Compound & Space group & Functional & Result \\
\hline
NiAu5Pd2 & C222 & EAM (force field) & mean atomic volume 15.8 A^3/atom \\
Ra$_{3}$Sr$_{3}$S$_{2}$O$_{4}$ & P$\bar{1}$, No. 2 & GGA-PBEsol & conduction-band effective mass 0.54 m_0 \\